Calculated properties

NaCuSe [No. 129] / r2SCAN+rVV10 / net magnetization: 0.00 μ_B/atom
Sr3V5O12 [Ia-3d] / r2SCAN+U / net magnetization: 0.35 μ_B/atom